Simulation summary

We ran SevenNet-0+D3(BJ) (machine-learned potential) on SrAcInO4 in I4mm and found that its bulk modulus is 125 GPa.
We ran GFN1-xTB (tight binding) on CSi$_{9}$ in #160 and found that its volume is 19.8 Å³ per atom.
When Na2AcYSe4 in P2/m is calculated with PBEsol, the static dielectric constant is 15.3.
We ran r²SCAN on AlInLa$_{2}$O$_{6}$ in #148 and found that its formation energy is -3.16 eV per atom.